Q: What does B2GP-PLYP-D3(BJ)//ωB97X-D3(BJ) give for the gas-phase ion-pair formation e⁻ + pyrrolidine → C4H8N⁺ (SMILES [CH]1CCCN1) + H⁻ + e⁻ (remark: not checked against measurements)?
A: The 0 K thermochemical limit for the reaction is 8.44 eV.

Task: estimate the ωB97M-V//ωB97X-D3(BJ) result for the gas-phase dissociative ionization e⁻ + TeH(SMe) → Te(SMe)⁺ + H + 2 e⁻ (remark: not checked against measurements; a ground state's spin is unsure).
Answer: 0 K thermochemical limit for the reaction 10.75 eV